Simulation summary

According to DD-r2SCAN, the C–Mg complex (C_O–Mg_Si) in low quartz (SiO2) (most stable geometry for each charge state) (remark: the spin is unsure; its two charges lie on unlike sites or axes; not checked against measurements) has a transition level ε(0/-) measured from the VBM of 7.14 eV.
At the HSE06 ΔSCF on r2SCAN+rVV10 geometries level, a Cl atom (bonded to Ta; Cl-Ta 2.26 Å) of intact adsorbed TaCl5 on clean Ge(100)-p(2×2) surface with asymmetric dimers (adsorption density 0.78 nm⁻²) (remark: its lab check passed, but had no case like this; less sure, as electrons probably drifted into a level that the hole pulls down) shows a Cl 2p3/2 binding energy (referenced to the vacuum level of the adsorbate-free surface, calibrated to one measured line) of 204.38 eV.
According to r2SCAN, a Zn atom (neighbours O at 1.95, 1.97, 1.97, 2.12 and 2.37 Å; nearest metal Zn at 2.69 Å; 4.79 Å from the defect) at an O vacancy holding one H (charge 0; as H on metal; the missing O was bonded to 1 Ga and 2 Zn; nearest metals Zn at 1.2 Å, Ga at 1.7 Å, Zn at 2.5 Å, Zn at 3.3 Å and Ga at 3.4 Å) in a-GaZnO (Ga:Zn = 1:2) (remark: a learned potential made the glass; it may ionize in a larger cell; this form is never the stable one in HSE06) has a s-projected atomic spin population (PAW sphere) of 0.004 electrons, a p contribution to the atom's net spin in its projector augmented-wave (PAW) sphere of 0.003 electrons and a l = 2 spin population in the atom's PAW augmentation sphere of 0.003 electrons.
According to DD-r2SCAN + one-dimensional multiphonon theory with HSE06 coupling, interstitial Al in wurtzite AlN [P63mc] (net spin 1 μB at charge 0 and 0 μB at charge -1, in a metastable form at charge -1) (remark: depends on where the coupling is taken; such values missed their lab check badly, and real capture can be far faster) has a direct NMP electron capture cross section, 300 K, charge state 0 of 8.2e-18 cm².
At the r2SCAN+rVV10//rev-vdW-DF2 level, N(CH3)2* → CH3NCH2* + H* on Al/Cu-terminated η2-CuAl(001) (axes b < c < a) (remark: not checked against measurements) shows a Δ_rE for separately adsorbed species of 0.24 eV.
At the HSE06 level, the near-interface V_Si-4H complex at SiO2 on Si0.75Ge0.25(110) coherently strained to Si (distance from interface 1 into the Si0.75Ge0.25: 2.9 Å) (remark: one site in one model; shallow levels aren't counted) shows a sole stable charge state within the Si0.75Ge0.25 band gap of 0.00 e.
According to r2SCAN, NbN [Fm-3m, no. 225] (shear plane (111), shear direction [-1-12], remaining stresses zero) (remark: in r2SCAN the structure is unstable, or nearly so, even before it's strained) has a shear-induced dilatation at 1.4% shear strain of 0.0 %, a shear-induced dilatation at 3.5% shear strain of 0.0 %, a shear-induced dilatation at 7% shear strain of 0.2 %, a shear-induced dilatation at 10.5% shear strain of 0.5 %, a shear-induced dilatation at 14% shear strain of 0.9 % and a shear-induced dilatation at 17.5% shear strain of 1.4 %.
At the r2SCAN-D4/SMD//B3LYP-D4 level, the aqueous wet-etch step in which water breaks the Si-Cl bond of the post-halogen-etch silicon model cluster Si(SiH3)3-Cl (pure water, 4 explicit water molecules added, via the associative pathway) (remark: this method missed its lab check; the change with temperature is unreliable) shows a base-10 logarithm of the per-bond Eyring rate (s⁻¹) in neat water at 80 °C of 6.7 and a base-10 logarithm of the per-bond Eyring rate (s⁻¹) in neat water at 160 °C of 6.3.
According to HSE06, Mg on Ga's site with added H near the interface of Al2O3 on GaN(0001) (d = 3.5 Å into GaN, interface 1: Ga-polar GaN(0001)/Al2O3) (remark: one site in one model; shallow levels aren't counted; its depth differs with its charge) has a sole stable charge state within the GaN band gap of 0.00 e.
At the r2SCAN+rVV10//rev-vdW-DF2 level, the reaction 2 CoCp(CO)2(g) + 9 AlH3(N(CH3)3)(g) → Co2Al9(s) + 9 N(CH3)3(g) + 2 CH3CHCH2(g) + 2 C2H4(g) + 4 CO(g) + 17/2 H2(g) (remark: this method missed its lab check, putting depositions too far uphill) shows an electronic energy change of the reaction, ΔE of -1.42 eV, a Gibbs reaction energy at 200 °C, all gases at 1 bar each of -10.39 eV, a Gibbs reaction energy at 300 °C, all gases at 1 bar each of -12.25 eV and a Gibbs reaction energy at 400 °C, all gases at 1 bar each of -14.12 eV.
According to HSE06 on r2SCAN geometries, a Ga atom (bonded to 4 O; 3.71 Å from the defect) at two interstitial H from a split H2 (charge 0; as one H on metal and a hydroxyl; the metals nearest to either H are In at 1.8 Å, Ga at 2.3 Å, In at 2.7 Å, In at 2.7 Å and In at 2.8 Å) in a-InGaO (In:Ga = 1:1) (remark: such values missed their lab check; a learned potential made the glass) has a C_Q(⁷¹Ga) of 18.6 MHz.
At the r2SCAN+rVV10 level, the reaction Nb-O + HBr → Nb-Br + H-O of one molecule with one Nb-O bond in amorphous-phase Nb2O5 (single typical site: bond length 2.01 Å, Nb under attack with 5 O neighbors, departing O with 2 Nb neighbors and a bond angle of 141°) (remark: this method missed its lab check on reaction energies; a learned potential made the glass; other bonds change too; the search is unsure in glasses with a metal; the molecule splits at another bond first; the attacked bond doesn't fully break) shows an E(product) − E(empty glass) − E(free molecule) of -0.17 eV.
According to RPBE//r2SCAN+rVV10, the reaction Ti(OiPr)4 → Ti(OiPr)3* + OiPr* (dissociative adsorption) on clean monoclinic ZrO2(-111) (1.33 nm² supercell) (remark: not checked against measurements) has an E(pre-reaction complex) − E(surface) − E(gas-phase reactant) of -0.23 eV, an energy change on forming the product from the separated reactants of -0.04 eV and an energy of reaction from the separated reactants to the product, minimized over the sites tried of -0.02 eV.
According to DD-PBE0 on HSE06 geometries, Si at the B position (Si_B) in BN [F-43m, no. 216] (charge 0, spin 1/2, about C3v symmetry, nucleus: B with 4 N at 1.54 to 1.57 Å, 2.61 Å from the atom with the most spin, mean of 6 alike) (remark: this charge is never the stable one; the cell is far too small for this state) has a ¹¹B isotropic HFCC of -0.15 MHz, an A_dip(¹¹B) (A∥ = A_iso + 2A_dip) of 0.61 MHz, a ¹¹B quadrupolar coupling constant C_Q of 0.50 MHz and a local spin population from Voronoi analysis of 0.010 electrons.
According to r2SCAN ΔSCF on r2SCAN+rVV10 geometries, an O atom (bonded to H and C, and to 2 La of the surface) of intact adsorbed HCOOH on adsorbate-free hexagonal La2O3(0001) (adsorption density 0.83 nm⁻²) (remark: its lab check passed, but had no case like this; the substrate's O line converged slowly; at best metastable, as a reacted form is lower; a bond of the surface opens) has an O 1s BE shift from the substrate line (initial-state part only) of 2.36 eV.
At the DD-PBE0 on HSE06 geometries level, the Sc–Sr complex (Sc_Hf–Sr_Hf) in ordered Hf0.5Zr0.5O2 [Pc, no. 7] (polar orthorhombic phase, Hf and Zr in alternate (001) planes, charge 0, spin 1/2, about C1 symmetry, nucleus: Zr with 7 O at 2.02 to 2.32 Å, 2.12 Å from the atom with the most spin) (remark: a lower, rearranged state exists; the isotropic part lacks core polarization) shows an axial hyperfine parameter b of ⁹¹Zr (defined by A∥ = a + 2b) of 0.85 MHz.
At the r2SCAN with a full core hole level, an O atom (neighbours Zn at 1.94 Å (which has 5 O), In at 2.09 Å (5 O), In at 2.19 Å (6 O), In at 2.19 Å (6 O)) in a-InZnO (In:Zn = 1:1) (pristine, quenched model 3, 1 eV broadening, energies calibrated against the measured ZnO peak) (remark: such values missed their lab check; a learned potential made the glass) shows a leading-edge position of the O K-edge XAS at σ_abs = 0.25 Mb of 532.29 eV, an O K-edge XAS centroid (528–548 eV) of 538.18 eV, an O K-edge NEXAFS peak position (1st of 2) of 534.5 eV and an energy of the 2nd of 2 peaks in the O K-edge XANES of 537.3 eV.
At the r2SCAN level, Mn impurity at the (20-21) symmetric tilt boundary with [1-210] tilt axis in hexagonal close-packed Ru (solute swapped for a Ru atom 2.2 Å from the plane of the boundary, one per 0.72 nm² of boundary area) (remark: this method missed its lab check) shows a ΔE_seg (bulk Ru substitutional reference, negative = exothermic segregation) of -0.12 eV.
At the r2SCAN level, polar orthorhombic (Pca21) HfO2 with Sc on 6.25% of the cation sites and compensating vacancies on 1.56% of the O sites ((111) film at -1% biaxial strain, one quasi-random Hf30Sc2O63 cell, uniform polarization reversal with oxygen crossing the cation planes, through Pbcm) (remark: not checked against measurements) shows a polarization reversal barrier of 173.3 meV per formula unit, an energy of the switched state relative to the initial state, with the dopant sites unchanged of 4.7 meV per formula unit and a switched charge density along c divided by two (P_s) of 67.8 μC/cm2.
According to r2SCAN, an In atom (neighbours O at 2.00, 2.05, 2.12, 2.13 and 2.56 Å; nearest metal Ga at 3.17 Å; 4.63 Å from the defect) at an O vacancy (charge +1; the missing O was bonded to 3 Ga; nearest metals Ga at 1.8 Å, Ga at 2.1 Å, Ga at 3.0 Å, Zn at 3.1 Å and Ga at 3.5 Å) in amorphous In-Ga-Zn oxide (In:Ga:Zn = 1:4:1) (remark: not checked against measurements; a learned potential made the glass; this method's Ga and In couplings were 30 to 70% too small in two measured radicals; the isotropic part lacks core polarization; this form is never the stable one in HSE06) has a ¹¹⁵In Fermi contact hyperfine coupling of 212 MHz, a smallest-magnitude eigenvalue of the In-115 hyperfine matrix of 210 MHz, a principal hyperfine parameter A_ii of ¹¹⁵In (second largest in magnitude) of 211 MHz and a principal ¹¹⁵In hyperfine coupling constant of greatest magnitude of 216 MHz.
According to ωB97M-V/C-PCM//B3LYP-D4, aqueous hydrolytic cleavage of the Si–Si bond of SiH3–SiH3 by water, a molecular cluster model of silicon (no added explicit waters, c(etchant) = 1 mol dm⁻³, adduct-free direct pathway) (remark: this method missed its lab check) has a transition-state Gibbs energy measured from the separated reactants, for formation of the Si-O bond, breaking of the Si-Si bond and transfer of H, 25 °C of 177.0 kJ/mol and a Gibbs free energy of the product complex relative to the separated reactants at 25 °C of -62.8 kJ/mol.
At the r2SCAN level, a Ga atom (bonded to 4 O; 3.38 Å from the defect) at an O vacancy holding one H (charge +1; as H on metal; the missing O was bonded to 1 In and 3 Ga; nearest metals Ga at 1.9 Å, Ga at 1.9 Å, Ga at 2.2 Å, In at 2.3 Å and Ga at 3.4 Å) in amorphous In-Ga oxide (In:Ga = 1:2) (remark: such values missed their lab check; a learned potential made the glass) shows a C_Q(⁷¹Ga) of 16.3 MHz and an asymmetry parameter of the nuclear quadrupole interaction of 0.60.
At the r2SCAN+rVV10 level, restructured C54 TiSi2(001) with 0.6 Br nm⁻² adsorbed on the initially bare surface (1.57 nm² surface cell) (remark: a rebuilt layer, which a real surface needn't reach) shows a number of broken back bonds per cell of 5.
At the r2SCAN level, interstitial C near the interface of SiO2 on 4H-SiC(1-100) (0.6 Å into the amorphous SiO2 from interface 2, bonded to 1 O + 1 Si at charge +2, bonded to 3 Si at charge -2) (remark: one site in one model; the same calculation in HSE06 missed its lab check) shows a (+1/0) charge transition level above the VBM of 4H-SiC of 0.42 eV.